RuRh4Al5 [P4/mmm] by HSE12 → density of states within about 0.2 eV of the Fermi energy 0.146 states/eV per atom
BSe [P-3m1], sheet, 3 layers by HSE06+D3 → IP 5.7 eV
LiV3O8 [P21/m] by r²SCAN+D3(BJ) → calculated largest spacing between adjacent energy levels near the Fermi level 1.905 eV, calculated HOMO-LUMO gap 1.905 eV
tin sulfide (Sn5S6) [C2/m] by HISS → calculated minimum direct band gap 1.255 eV
La2Ni4GeP3 [Cmm2] by HSE06 → density of states within about 0.4 eV of the Fermi energy 0.319 states/eV per atom
MoN [P31c], Pt substituting for Mo (site 1 of 2), 1 in 24 by MACE-MPA-0 (machine-learned potential) → substitutional energy 3.8 eV
ScCu9Al2 [C2/m], neutral Cu vacancy (6-fold site), 36-atom cell by HSE06 → density of states within about 0.4 eV of the Fermi energy 0.346 states/eV per atom
η-Fe5Si3, point defect Au_Si, substituted fraction x = 1/12 by HSE06 → substitutional energy 1.2 eV